DFT results

Formula, Space group, Case, Method, Result
HfSiO4 (hafnium silicate), R-3m, "ε_biax = +1.5% in the (0001) plane, all other strains zero", PBE, mean nearest-neighbour distance 1.722 Å; minimum first-shell coordination distance d_min of O 1.634 Å; maximum distance from O to its first-shell neighbors 1.956 Å
NbW3, P4/mmm, under +1.5% shear between [100] and [001], PBEsol, mean nearest-neighbour distance 2.731 Å; minimum first-shell coordination distance d_min of W 2.731 Å; maximum distance from W to its first-shell neighbors 2.770 Å
TiZrTaSe6, -, sheet, PBE, mean nearest-neighbour distance 2.606 Å; thickness between the outermost atoms 3.201 Å; lattice constant a 6.257 Å; average nearest-neighbor distance at the 6-coordinate Ti site 2.594 Å
CoRh2CuAl8, Cmmm, in the unit cell of TiRh2CuAl8, PBE, mean nearest-neighbour distance 2.568 Å; average nearest-neighbor distance at the 10-coordinate Co site 2.598 Å